Computed values

| Crystal | Space group | System | Method | Remark | B_0 [GPa] |
|---|---|---|---|---|---|
| tetragonal Ba2PtHgN | P4/mmm, no. 123 | - | LDA | - | 68 |
| trigonal CaPb2S3 | P-3m1, no. 164 | on the lattice of CaSn2S3 | HISS | - | 73 |
| tetragonal Co2AgCu | P4mm, no. 99 | - | EAM (force field) | - | 135 |
| tetragonal YFe2C2 | I4/mmm, no. 139 | - | GGA-PBEsol | - | 178 |
| Hf3Pt | Pm-3n | - | GGA-PBEsol | - | 159 |
| tetragonal AlTaN2O | P4mm, no. 99 | at 10 GPa | GGA-PBEsol | - | 152 |
| cubic CsMnO2 | Fd-3m, no. 227 | - | MACE-MPA-0 (machine-learned potential) | - | 62 |
| Cu2ZnPbSe3Te | Cm | - | SevenNet-l3i5 (machine-learned potential) | - | 48 |
| cubic Ir3Ge | Pm-3m, no. 221 | on the lattice of Ni3Ge | HSE | - | 932 |
| trigonal LiTlTiF6 | P312, no. 149 | - | SevenNet-0 (machine-learned potential) | - | 25 |
| tetragonal Pt3In | I4/mmm, no. 139 | - | rev-vdW-DF2 | - | 203 |
| La2GaTe | P4/mmm | - | r²SCAN | - | 53 |
| Nb3Ru4In | R-3m | - | HSE12s | - | 253 |
| rhombohedral LaYSbAs | R3m, no. 160 | - | PET-OMAD-S (machine-learned potential) | - | 62 |
| LiScRhPt | F-43m | on the lattice of MgScRhPt | GGA-PBEsol | - | 94 |
| cubic Sr2ZrTaO6 | Fm-3m, no. 225 | - | HSE | - | 183 |
| orthorhombic Au2Ag6Bi | Immm, no. 71 | - | r²SCAN | - | 96 |
| orthorhombic Pt4P2O9 | Pnma, no. 62 | - | MACE-MPA-0 (machine-learned potential) | doubtful: the cell is unstable against strain in DFT | 71 |
| Mg6MnAs2 | P-62c | - | MACE-MPA-0 (machine-learned potential) | not the ground state | 48 |
| HfMnO4 | P21/c | - | MACE-MPA-0 (machine-learned potential) | - | 167 |
| CaZrN2 | I-42d | - | PET-MAD-S 1.6 (machine-learned potential) | doubtful: the cell is unstable against strain in DFT | 71 |
| rhombohedral MgCdHg2S4 | R3m, no. 160 | - | GGA-PBEsol | - | 60 |
| orthorhombic TaRh3Co3Al | Amm2, no. 38 | - | HSE | - | 238 |
| In6GaAlN8 | P3m1 | - | PET-OMat-S (machine-learned potential) | - | 132 |